First-principles data

We ran r2SCAN on the (B(Ga)–As(N)) defect complex in wurtzite gallium(III) nitride (charge +2, C1 symmetry, local vibrational mode: the highest of 8) and found that its mode kinetic energy fraction on the defect B is 0.63, its squared amplitude of the normalised mass-weighted eigenvector on one N atom at a distance of 1.53 Å from the defect B is 0.18, its squared amplitude of the normalised mass-weighted eigenvector on one N atom at a distance of 1.54 Å from the defect B is 0.13 and its angle between the c axis and the displacement of the defect B atom is 39 degrees.